neutral aqueous hydrolysis of In(OH)$_2$(H$_2$O)–OIn(OH)$_2$(H$_2$O) (a cluster mimicking In$_2$O$_3$) at the In–O bond, 3 further explicit waters, in pure water, hydrolysis
functional: ωB97M-V/SMD//B3LYP-D4
remark: this method missed its lab check; the metal has fewer neighbors than in many solids, so may react far more easily than its film; the metal may hold too few waters; ωB97M-V's barriers on metals are below measured ones; forms with a further bridge, which can be much lower, were left out
gas-phase electronic part of the Gibbs energy barrier at 25 °C: 3.5 kJ/mol
continuum solvation part of the Gibbs energy barrier at 25 °C: 34.0 kJ/mol
zero-point part of the Gibbs energy barrier at 25 °C: 2.4 kJ/mol
thermal enthalpy part of the Gibbs energy barrier at 25 °C: -3.5 kJ/mol
entropic (-TΔS) part of the Gibbs energy barrier at 25 °C: 5.3 kJ/mol

Ge-Ge bond cleavage by aqueous HF in the GeH(GeH$_3$)(SiH$_3$)-GeH$_3$ cluster model of SiGe, 3 further explicit waters, etchant at 1 mol/L, direct path with no adduct
functional: ωB97M-V/SMD//B3LYP-D4
remark: this method missed its lab check; ωB97M-V's barriers for Ge and SiGe are far above those from measured etch rates
gas-phase electronic part of the Gibbs energy barrier at 25 °C: 156.0 kJ/mol
continuum solvation part of the Gibbs energy barrier at 25 °C: -33.4 kJ/mol
zero-point part of the Gibbs energy barrier at 25 °C: -6.8 kJ/mol
thermal enthalpy part of the Gibbs energy barrier at 25 °C: 2.1 kJ/mol
entropic (-TΔS) part of the Gibbs energy barrier at 25 °C: 47.3 kJ/mol

the aqueous cleavage of the Si-O bond of Si(C2H5)(OH)2-OSiH3 (a cluster model of a low-k film or a silane's monolayer) by HF2⁻, 3 further explicit waters, etchant at 1 mol/L, associative path
functional: ωB97M-V/SMD//B3LYP-D4
remark: this method missed its lab check; a lower path may exist
gas-phase electronic part of the Gibbs energy barrier at 25 °C: -107.5 kJ/mol
continuum solvation part of the Gibbs energy barrier at 25 °C: 91.6 kJ/mol
zero-point part of the Gibbs energy barrier at 25 °C: 16.9 kJ/mol
thermal enthalpy part of the Gibbs energy barrier at 25 °C: -4.6 kJ/mol
entropic (-TΔS) part of the Gibbs energy barrier at 25 °C: 64.7 kJ/mol

aqueous-phase Si–F bond scission by water, assisted by H$_3$PO$_4$, in a Si(OSiH$_3$)$_3$–F cluster representing fluorinated SiO$_2$, 3 further explicit waters, etchant at 1 mol/L, associative path
functional: ωB97M-V/SMD//B3LYP-D4
remark: this method missed its lab check
gas-phase electronic part of the Gibbs energy barrier at 25 °C: -14.1 kJ/mol
continuum solvation part of the Gibbs energy barrier at 25 °C: 17.3 kJ/mol
zero-point part of the Gibbs energy barrier at 25 °C: 4.9 kJ/mol
thermal enthalpy part of the Gibbs energy barrier at 25 °C: -4.1 kJ/mol
entropic (-TΔS) part of the Gibbs energy barrier at 25 °C: 67.5 kJ/mol

HF-mediated Ge–O bond breaking with H$_3$O⁺ participation in the oxidized-SiGe model compound Ge(OH)$_2$F-OSiH$_3$ in water, 3 further explicit waters, etchant at 1 mol/L, its parts already together, associative path
functional: ωB97M-V/SMD//B3LYP-D4
remark: this method missed its lab check
gas-phase electronic part of the Gibbs energy barrier at 25 °C: 76.4 kJ/mol
continuum solvation part of the Gibbs energy barrier at 25 °C: -30.6 kJ/mol
zero-point part of the Gibbs energy barrier at 25 °C: -3.4 kJ/mol
thermal enthalpy part of the Gibbs energy barrier at 25 °C: -0.2 kJ/mol
entropic (-TΔS) part of the Gibbs energy barrier at 25 °C: -2.1 kJ/mol

reaction SiH(OH)$_2$-SiH$_3$ + HF$_2$⁻ (Si-Si cleavage, aqueous, Si cluster model), 3 further explicit waters, etchant at 1 mol/L, associative path
functional: ωB97M-V/SMD//B3LYP-D4
remark: this method missed its lab check
gas-phase electronic part of the Gibbs energy barrier at 25 °C: -83.8 kJ/mol
continuum solvation part of the Gibbs energy barrier at 25 °C: 77.0 kJ/mol
zero-point part of the Gibbs energy barrier at 25 °C: 8.1 kJ/mol
thermal enthalpy part of the Gibbs energy barrier at 25 °C: -0.2 kJ/mol
entropic (-TΔS) part of the Gibbs energy barrier at 25 °C: 50.3 kJ/mol

the aqueous cleavage of the Si-Si bond of Si(SiH3)(CH3)(OH)-SiH3 (a cluster model of silicon with carbon) by OH⁻, 3 further explicit waters, etchant at 1 mol/L, associative path
functional: ωB97M-V/SMD//B3LYP-D4
remark: this method missed its lab check; B3LYP-D4 and ωB97M-V disagree, so the saddle may be misplaced
gas-phase electronic part of the Gibbs energy barrier at 25 °C: 54.5 kJ/mol
continuum solvation part of the Gibbs energy barrier at 25 °C: 1.4 kJ/mol
zero-point part of the Gibbs energy barrier at 25 °C: -3.3 kJ/mol
thermal enthalpy part of the Gibbs energy barrier at 25 °C: -1.4 kJ/mol
entropic (-TΔS) part of the Gibbs energy barrier at 25 °C: 1.5 kJ/mol

aqueous cleavage of the B-N bond of B(OH)2-NHBH2 (a cluster model of boron nitride) by HF, 3 further explicit waters, etchant at 1 mol/L, associative path
functional: ωB97M-V/SMD//B3LYP-D4
remark: this method missed its lab check
gas-phase electronic part of the Gibbs energy barrier at 25 °C: 9.8 kJ/mol
continuum solvation part of the Gibbs energy barrier at 25 °C: 7.6 kJ/mol
zero-point part of the Gibbs energy barrier at 25 °C: 0.4 kJ/mol
thermal enthalpy part of the Gibbs energy barrier at 25 °C: -1.7 kJ/mol
entropic (-TΔS) part of the Gibbs energy barrier at 25 °C: 52.8 kJ/mol

Si–O bond cleavage in SiF$_3$-OSi(OH)$_3$ (SiO$_2$ cluster model) by HF$_2$⁻ and NH$_4$⁺ in aqueous solution, 3 further explicit waters, etchant at 1 mol/L, its parts already together, associative path
functional: ωB97M-V/SMD//B3LYP-D4
remark: this method missed its lab check
gas-phase electronic part of the Gibbs energy barrier at 25 °C: 124.2 kJ/mol
continuum solvation part of the Gibbs energy barrier at 25 °C: -107.2 kJ/mol
zero-point part of the Gibbs energy barrier at 25 °C: -3.3 kJ/mol
thermal enthalpy part of the Gibbs energy barrier at 25 °C: -2.0 kJ/mol
entropic (-TΔS) part of the Gibbs energy barrier at 25 °C: 5.1 kJ/mol

the aqueous cleavage of the Si-O bond of Si(OSiH3)2(OH)-OSiH3 (a cluster model of SiO2) by acid hydrolysis with H3O⁺, 3 further explicit waters, etchant at 1 mol/L, associative path
functional: ωB97M-V/SMD//B3LYP-D4
remark: this method missed its lab check; probably too high, as the hydronium must stay beside the bond
gas-phase electronic part of the Gibbs energy barrier at 25 °C: -27.5 kJ/mol
continuum solvation part of the Gibbs energy barrier at 25 °C: 48.4 kJ/mol
zero-point part of the Gibbs energy barrier at 25 °C: 4.8 kJ/mol
thermal enthalpy part of the Gibbs energy barrier at 25 °C: -5.3 kJ/mol
entropic (-TΔS) part of the Gibbs energy barrier at 25 °C: 67.7 kJ/mol

wet-etch step in which H$_3$PO$_4$ in water breaks the Ge-O bond of the GeO$_2$ cluster model Ge(OH)F$_2$-OGe(OH)$_3$, 3 further explicit waters, etchant at 1 mol/L, associative path
functional: ωB97M-V/SMD//B3LYP-D4
remark: this method missed its lab check
gas-phase electronic part of the Gibbs energy barrier at 25 °C: -30.8 kJ/mol
continuum solvation part of the Gibbs energy barrier at 25 °C: 70.1 kJ/mol
zero-point part of the Gibbs energy barrier at 25 °C: -3.1 kJ/mol
thermal enthalpy part of the Gibbs energy barrier at 25 °C: -2.4 kJ/mol
entropic (-TΔS) part of the Gibbs energy barrier at 25 °C: 3.6 kJ/mol

In-O scission by HOAc (aqueous, In$_2$O$_3$ modeled as the cluster In(OH)$_2$(H$_2$O)-OIn(OH)$_2$(H$_2$O)), 3 further explicit waters, etchant at 1 mol/L, a path on which the metal first binds the new group
functional: ωB97M-V/SMD//B3LYP-D4
remark: this method missed its lab check; the metal has fewer neighbors than in many solids, so may react far more easily than its film; the metal may hold too few waters; ωB97M-V's barriers on metals are below measured ones; forms with a further bridge, which can be much lower, were left out
gas-phase electronic part of the Gibbs energy barrier at 25 °C: 37.4 kJ/mol
continuum solvation part of the Gibbs energy barrier at 25 °C: 8.1 kJ/mol
zero-point part of the Gibbs energy barrier at 25 °C: -1.4 kJ/mol
thermal enthalpy part of the Gibbs energy barrier at 25 °C: -0.1 kJ/mol
entropic (-TΔS) part of the Gibbs energy barrier at 25 °C: -1.9 kJ/mol

Si–H cleavage of Si(OH)$_3$-H by F⁻ (in water), 3 further explicit waters, etchant at 1 mol/L, associative path
functional: ωB97M-V/SMD//B3LYP-D4
remark: this method missed its lab check
gas-phase electronic part of the Gibbs energy barrier at 25 °C: -61.5 kJ/mol
continuum solvation part of the Gibbs energy barrier at 25 °C: 70.7 kJ/mol
zero-point part of the Gibbs energy barrier at 25 °C: 6.3 kJ/mol
thermal enthalpy part of the Gibbs energy barrier at 25 °C: -6.0 kJ/mol
entropic (-TΔS) part of the Gibbs energy barrier at 25 °C: 64.4 kJ/mol

aqueous Si-Si bond oxidation reaction SiH$_2$(SiH$_3$)-SiH$_3$ + Br$_2$ (cluster model of silicon), 3 further explicit waters, etchant at 1 mol/L, one-step oxidation
functional: ωB97M-V/SMD//B3LYP-D4
remark: this method missed its lab check; a lower path may exist
gas-phase electronic part of the Gibbs energy barrier at 25 °C: 42.1 kJ/mol
continuum solvation part of the Gibbs energy barrier at 25 °C: 0.0 kJ/mol
zero-point part of the Gibbs energy barrier at 25 °C: 1.0 kJ/mol
thermal enthalpy part of the Gibbs energy barrier at 25 °C: 3.1 kJ/mol
entropic (-TΔS) part of the Gibbs energy barrier at 25 °C: 42.7 kJ/mol

aqueous Si-Si bond oxidation reaction SiH$_2$(OH)-SiH(SiH$_3$)$_2$ + H$_2$O$_2$ (cluster model of silicon), 3 further explicit waters, etchant at 1 mol/L, multistep oxidation
functional: ωB97M-V/SMD//B3LYP-D4
remark: this method missed its lab check
gas-phase electronic part of the Gibbs energy barrier at 25 °C: -14.1 kJ/mol
continuum solvation part of the Gibbs energy barrier at 25 °C: 45.1 kJ/mol
zero-point part of the Gibbs energy barrier at 25 °C: 3.3 kJ/mol
thermal enthalpy part of the Gibbs energy barrier at 25 °C: -2.2 kJ/mol
entropic (-TΔS) part of the Gibbs energy barrier at 25 °C: 58.9 kJ/mol

cleavage of the Si–O bond in the Sn silicate model cluster Si(OH)$_3$-OSn(OH)$_3$ by aqueous HF, 3 further explicit waters, etchant at 1 mol/L, associative path
functional: ωB97M-V/SMD//B3LYP-D4
remark: this method missed its lab check; the metal has fewer neighbors than in many solids, so may react far more easily than its film; the metal may hold too few waters; forms with a further bridge, which can be much lower, were left out
gas-phase electronic part of the Gibbs energy barrier at 25 °C: 2.3 kJ/mol
continuum solvation part of the Gibbs energy barrier at 25 °C: 57.0 kJ/mol
zero-point part of the Gibbs energy barrier at 25 °C: -1.4 kJ/mol
thermal enthalpy part of the Gibbs energy barrier at 25 °C: -0.8 kJ/mol
entropic (-TΔS) part of the Gibbs energy barrier at 25 °C: 0.6 kJ/mol